Simulation summary

We ran LAK on r2SCAN geometries on a Ga atom (with a share of the trapped electrons; neighbours O at 1.89, 1.91, 2.08 and 2.08 Å; nearest metal In at 2.66 Å; 1.85 Å from the defect) at an O vacancy (charge 0; the missing O was bonded to 1 In and 2 Ga; nearest metals In at 1.8 Å, Ga at 1.8 Å, Ga at 2.7 Å, Ga at 3.0 Å and In at 3.6 Å) in In-Ga-O in the amorphous phase (In:Ga at. ratio 2:1) (remark: such values missed their lab check; a learned potential made the glass; the structure isn't a minimum in HSE06; it may ionize in a larger cell) and found that its ⁷¹Ga quadrupole coupling constant (C_Q) is 30.7 MHz and its electric field gradient asymmetry parameter is 0.48.